Simulation summary

SnNi2Y2 in Immm by DFT (r2SCAN) -> average volume per atom 19.8 Å³ per atom
Cd4BeS5 in I-4 by DFT (r2SCAN) -> average volume per atom 22.6 Å³ per atom
Ga4LiAs3Se2 in I-4m2 by r2SCAN+rVV10 -> average volume per atom 22.6 Å³ per atom
PtCo3C in Pm-3m by DFT (r2SCAN) -> average volume per atom 11.0 Å³ per atom
Rb4Dy3BiO8 in P63/mmc by hybrid DFT (HSE06) -> average volume per atom 17.4 Å³ per atom
NbZrSe in P4/nmm by DFT (r2SCAN) -> average volume per atom 20.8 Å³ per atom
CuAuAl2O4 in P-6m2 by DFT (r2SCAN) -> average volume per atom 10.5 Å³ per atom
Sc2Sr3Si3O12 in Ia-3d by DFT (r2SCAN) -> average volume per atom 12.3 Å³ per atom
V14N15 in P-6m2 by DFT-PBEsol -> average volume per atom 8.3 Å³ per atom
zinc silicon diarsenide (ZnSiAs2) in P-4m2 by DFT (r2SCAN) -> average volume per atom 21.4 Å³ per atom
CoHf4As6O24 in R-3 by r2SCAN+U -> average volume per atom 15.1 Å³ per atom
Pb3Ga4O14As2 in P321 by hybrid DFT (HSE06) -> average volume per atom 14.0 Å³ per atom